Simulation summary

Task: estimate the r2SCAN result for CaC2N2SeS [P-1] (remark: doubtful: it relaxed to a cell whose proportions differ from the given one's by over 8%).
Answer: formation energy from the elements -0.48 eV per atom

Task: estimate the LDA result for platinum digermanide [Pnnm] (+2% biaxial strain in the (001) plane).
Answer: density of states within about 0.2 eV of the Fermi energy 0.384 states/eV per atom

Q: What does r²SCAN+rVV10 give for La2ZnO4 [I4/mmm]?
A: The directionally averaged hole effective mass (harmonic mean) is 0.728 mₑ.

Q: What does LDA give for AgInGa [Ima2]?
A: The density of states within about 0.2 eV of the Fermi energy is 0.375 states/eV per atom.